Computed values

crystal  system  functional  remark  pre-reaction adsorption energy (negative = favorable) [eV]  reaction energy from separated reactants to product [eV]
SiO₂ (amorphous, F coverage 4.1 nm⁻²)  etch step (*O)3SiF + COF2(g) → (*O)2SiF2 + *OCOF (COF2 breaking the Si-O back bond), cleavage of the 1.64 Å bond of the Si initially coordinated by F at 1.56 Å and O at 1.61, 1.62 and 1.64 Å, cell area 1.45 nm²  HSE06-D3(BJ)//r²SCAN+rVV10 with a ωB97M-V cluster correction  not checked against measurements; one patch of a glass that a learned potential made; one site of one small amorphous model; the surface is metastable, as it has a lower form  -0.33  -1.62